First-principles data

a-InGaZnO$_{4}$ cooled at a rate of 270 × 10¹² K/s, O atom (bonded to 1 In, 1 Ga and 1 Zn; 3.28 Å from the defect) at an O vacancy (charge +2; the missing O was bonded to 2 In and 1 Ga; nearest metals In at 2.6 Å, In at 2.6 Å, Zn at 2.8 Å, In at 2.9 Å and Ga at 3.1 Å) | r2SCAN meta-GGA (remark: such values missed their lab check; a learned potential made the glass) | quadrupole coupling C_Q of ¹⁷O 4.77 MHz | field-gradient asymmetry η 0.12